First-principles data

crystal  space group  system  method  remark  surface energy [J/m²]
PtNi3Mg2  R-3m  (10-17)-oriented surface  r²SCAN  -  1.76
Mo6LiNa3Se8  R-3  (02-21)-oriented surface  r²SCAN  perhaps lowered by a distortion  0.54
Ru2Tm3Ge3  Cmcm  (010)-oriented surface  r²SCAN  -  1.13
AgCuCdGeSe4  I-4  (102) surface  r²SCAN+rVV10  -  0.51
TaInZn2N4  I-42m  (101)-oriented surface  r²SCAN+rVV10  may be polar  2.14
WNbCsO5F2  P1  (001)-oriented surface  r²SCAN+rVV10  -  0.23
GaNi7  Fm-3m  (331)-oriented surface  r²SCAN  -  2.25
Ni2Ga2Ge  P3m1  (11-20) surface, no spin  r²SCAN  -  1.04
zinc-blende AlSb  -  (100)-oriented surface  r²SCAN  -  0.88
Pd7AgO12  P2/m  (100)-oriented surface  r²SCAN  -  1.25
Ga2CaSi2  P-3m1  (0001)-oriented surface  r²SCAN  -  0.46
Ga23Sn6IrO48  Cm  (10-1) surface  r²SCAN  -  0.91
Pt12Zr  I4/mmm  (101)-oriented surface  r²SCAN  -  1.11
Tl2Ge2O7  C2/m  (20-1)-oriented surface  r²SCAN  -  0.86
W6HfO12  R-3  (10-10)-oriented surface  r²SCAN  -  0.92
SnCaCs2I6  P21/c  (20-1)-oriented surface  r²SCAN+rVV10  -  0.27
ThB2C2  P4/mbm  (001) surface  r²SCAN  -  1.88
Sn4In8Zn3MoSb15Se  Cm  (100)-oriented surface  r²SCAN+rVV10  -  0.52
Pt3Sn5Ge  I-4m2  (101) surface  r²SCAN  -  0.65
Ge3Te2Se  P-3m1  (10-10)-oriented surface  r²SCAN+rVV10  -  0.40
A15 AlMo3  -  (100)-oriented surface  PBEsol  -  3.06
CoFeHf  Imma  (211)-oriented surface  r²SCAN  -  2.55
Ga10Zn4Mo5Mg  I4/m  (121)-oriented surface  r²SCAN  -  1.79
Nb2W7C8O2  R3m  (10-17) surface  r²SCAN  perhaps lowered by a distortion  3.39
Nb8Zr3C7  P-3m1  (0001)-oriented surface  r²SCAN  -  2.59
chalcopyrite MgGeSb2  -  (101)-oriented surface  r²SCAN+rVV10  -  0.65
Li10Mg3Zn7N10  C222  (311) surface  r²SCAN  may be polar  1.20
RhBi4  Ia-3d  (110) surface  r²SCAN+rVV10  perhaps lowered by a distortion  0.64
TaGaBaRaO6  F-43m  (111)-oriented surface  r²SCAN  may be polar  1.92
ThYSi2  Cmcm  (131)-oriented surface  r²SCAN  -  1.33
Ni2HfSi2  I4/mmm  (112)-oriented surface, NM calculation  r²SCAN  -  2.08
Zr2SmN3  P-3m1  (10-12)-oriented surface  r²SCAN  -  1.40